Calculated properties

Q: What does DFT-HSE06 give for Cd on Si's site in diamond cubic Si (space group Fd-3m) (charge 0, spin 1, about C3v symmetry, nucleus: Si with 3 Si at 2.33 Å and 1 Cd at 2.47 Å, 4.18 Å from the atom with the most spin) (remark: the ground state is unsure)?
A: The atomic spin population (Voronoi partitioning) is 0.007 electrons, the Ns↑ − Ns↓ in the atom's PAW sphere is -0.002 electrons and the Nd↑ − Nd↓ in the atom's PAW sphere is 0.003 electrons.

Q: What does LC-ωPBE-D3(BJ)/SMD//B3LYP-D4 with no outer waters give for the aqueous conversion of [AlF3(H2O)3] (octahedral, singlet) to [AlF3(H2O)] (tetrahedral, singlet) (balanced by liquid water) (remark: not checked against measurements)?
A: The standard Gibbs free energy change at 25 °C is 8.1 kJ/mol.

Q: What does ωB97X-D3(BJ) give for the gas-phase reaction Al(CH3)3 + Si(OCH3)(OSiH3)3 → Al(OSi(OSiH3)3)(CH3)2 + C2H6 (second reactant: a molecular model of a methoxy group; surface modeled: silica) (remark: the new group bends back onto the metal, which a surface may not allow)?
A: The molar reaction entropy ΔrS at T = 298 K and p = 1 bar is -63.8 J/(mol K) and the ΔZPE of reaction is 10.4 kJ/mol.

Task: estimate the harmonic transition-state theory on RPBE//rev-vdW-DF2 result for the reaction CH3C(CH)OH* → CH3C(C)OH* + H* on Ir(211).
Answer: log10 of the rate constant of the forward reaction in s⁻¹ at 200 °C 5.3, log10 of the rate constant of the forward reaction in s⁻¹ at 300 °C 6.6, log10 of the rate constant of the forward reaction in s⁻¹ at 400 °C 7.6 and base-10 logarithm of the per-site reverse rate constant in s⁻¹ at 300 °C and unit coverages 4.4

Task: estimate the HSE06 + Boltzmann transport with a constant mean free path result for ScZn2 (space group P63/mmc) (r2SCAN-relaxed structure) (remark: not checked against measurements).
Answer: transverse ordinary magnetoresistance Δρ/ρ0 (three-axis mean, B × mean free path = 100 T·nm) 4.4 %, transverse ordinary magnetoresistance Δρ/ρ0 (three-axis mean, B × mean free path = 1000 T·nm) 79 %, longitudinal orbital MR (three-axis average, field × mean free path = 100 T nm) 2.2 % and longitudinal orbital MR (three-axis average, field × mean free path = 1000 T nm) 30 %

Task: estimate the HISS result for V_O + 2 F near the a-Al2O3/a-InGaZnO4 interface (5.1 Å deep in a-Al2O3, measured from interface 2) (remark: one site in one model; includes a wider rearrangement of the stack; a lower structure may be missing; not checked against measurements).
Answer: binding energy of 2 F relative to free atoms (positive = bound), with the Fermi level at the valence band maximum of amorphous InGaZnO4 2.00 eV, binding energy of 2 F relative to free atoms (positive = bound), with the Fermi level at midgap of amorphous InGaZnO4 5.56 eV and total energy gain from adding 2 free F atoms, with the Fermi level at the bottom of the conduction band of amorphous InGaZnO4 9.11 eV

Task: estimate the HSE06-D3(BJ)//r²SCAN+rVV10 result for the reaction Cl* + H* → HCl(g) (recombinative desorption) at neighbouring atoms of two dimers in one row (Ge-Cl and Ge-H) on otherwise H-covered 2×1 Ge(001) under an in-plane strain of −3.0% (periodic surface cell, 2.41 nm²) (remark: not checked against measurements).
Answer: energy of reaction to the separated products 2.35 eV, surface reaction energy excluding product desorption 1.99 eV and desorption energy of the gaseous product 0.36 eV

Q: What does r²SCAN-D4//ωB97X-D3(BJ) give for the gas-phase dissociative electron attachment e⁻ + SnMeF2 → SnF2 + CH3⁻ (remark: not checked against measurements)?
A: The thermochemical onset at 0 K is 0.88 eV.

Q: What does ωB97M-V//ωB97X-D3(BJ) give for gaseous GeI4 (name: germanium tetraiodide)?
A: The vertical ionization potential is 9.56 eV.

Q: What does ωB97M-V//ωB97X-D3(BJ) give for the gas-phase dissociative ionization e⁻ + IrCp(cod) → Ir(cod) + Cp⁺ + 2 e⁻ (cod: 1,5-cyclooctadiene) (remark: not checked against measurements)?
A: The thermochemical onset at 0 K is 13.38 eV.

Task: estimate the r²SCAN+rVV10 result for the reaction OH* + CF3COOH → O2CCF3* + H2O (surface group's replacement) on α-cristobalite SiO2(101) with 4.9 single Si-OH groups per nm² (periodic surface cell, 1.63 nm²).
Answer: change in the pre-reaction adsorption energy on including ZPE 0.04 eV and difference in zero-point energy between the separated products and the separated reactants (products minus reactants) -0.08 eV

Q: What does r²SCAN+rVV10 give for a substrate-free HfO2 film with a thickness of 4 cation layers, cut parallel to the (111) plane of the polar Pca21 crystal (polar axis ∥ c, H2O adsorbed on both sides (4 per side per 45 Å² cell), the positive side losing 1 H⁺ per cell to the negative side) (remark: not checked against measurements; some molecules are loosely bound and turn easily; sensitive to the arrangement of H)?
A: The vacuum level difference between the polar faces (positive minus negative) is 0.94 eV and the IE shift vs. bare film (from bulk Ev, avg. of both faces) is -1.64 eV.

Q: What does r²SCAN+rVV10 give for anatase TiO2 co-doped with 4 Ga and 4 Sb on Ti sites per 8 formula units (lowest-energy arrangement identified, zero stress, space group P2/c) (remark: not checked against measurements)?
A: The O contribution to the valence band maximum is 0.97, the O character of the CBM is 0.40, the Sb character of the CBM is 0.31 and the Ga character of the CBM is 0.29.

Q: What does ωB97M-V//ωB97X-D3(BJ) give for gaseous C5H9 (SMILES [CH]1CCCC1) (remark: not checked against measurements)?
A: The adiabatic ionisation energy is 7.00 eV.

Task: estimate the r²SCAN+rVV10 result for a free-standing (101) slab of tetragonal (P42/nmc) ZrO2 with 5 cation layers (orientation given for a 3.6 × 3.6 × 5.2 Å bulk cell, each surface carrying 2 adsorbed H2O per 45 Å²) (remark: not checked against measurements).
Answer: mean QTAIM charge of the cations in cation plane 1 from the surface (top and bottom averaged) 2.67 e, mean QTAIM charge of the cations in cation plane 2 from the surface (top and bottom averaged) 2.68 e and mean QTAIM charge of the cations in cation plane 3 from the surface (top and bottom averaged) 2.69 e

Q: What does r²SCAN+rVV10 give for the reaction Si-N + H2 → Si-H + H-N of one molecule with one Si-N bond in amorphous Si3N4 network (at the product geometry, for one 1.74 Å bond chosen as representative, which had 4 N around the attacked Si and 3 Si around the leaving N, at 109° and 130° to the bond) (remark: a learned potential made the glass; the attacked bond doesn't fully break)?
A: The q_Bader(attacked Si) is 3.03 e, the atoms-in-molecules (AIM) net charge of the leaving nitrogen is -1.99 e, the atoms-in-molecules (AIM) net charge of the molecule's attacking hydrogen is -0.70 e and the Bader charge on the transferred H atom is 0.42 e.